First-principles data

Ge2Sb2Te5 (GST) (Cm) / PBE / energy of formation: -0.1 eV per atom [measured: Ge2Sb2Te5 (layered tetradymite-like, P-3m1): formation enthalpy -0.1107 eV/atom (298 K, silver-saturated, extrapolated from 455-505 K, EMF of galvanic cells)]
6H-silicon carbide (P63mc), relaxed from P63mc polymorph 1 / PET-MAD-S 1.6 (machine-learned potential) / energy of formation: -0.3 eV per atom [measured: formation enthalpy -65.2 kJ/mol, or -0.338 eV/atom (6H, 298 K)]
Mo3W3B2P2 (Amm2) / PBE / energy of formation: -0.3 eV per atom
Al2Cu3Ag3 (Pmm2) / PBEsol (remark: doubtful: it includes the strain energy of another functional's geometry) / energy of formation: -0.1 eV per atom
InScN2 (C2/m) / PBE (remark: doubtful: it includes the strain energy of another functional's geometry) / energy of formation: -0.8 eV per atom
CdSn3O4 (Cm) / r²SCAN+rVV10 (remark: doubtful: it includes the strain energy of another functional's geometry) / energy of formation: -1.3 eV per atom
Ti2LaKO6 (P4/mmm), initial symmetry: Cm (No. 8) / MACE-MPA-0 (machine-learned potential) / energy of formation: -3.2 eV per atom
wurtzite SiGe (P63mc) / LDA / energy of formation: 0.0 eV per atom
Hf2SnGeO8 (P2) / r2SCAN / energy of formation: -2.8 eV per atom
C15 Bi2Rb / SevenNet-l3i5 (machine-learned potential) / energy of formation: -0.3 eV per atom
W2S3Se (P3m1) / PET-MAD-S 1.6 (machine-learned potential) (remark: doubtful: it includes the strain energy of another functional's geometry) / energy of formation: -0.6 eV per atom
Ge3Si3N8 (R3) / PBE (remark: doubtful: it includes the strain energy of another functional's geometry) / energy of formation: -0.4 eV per atom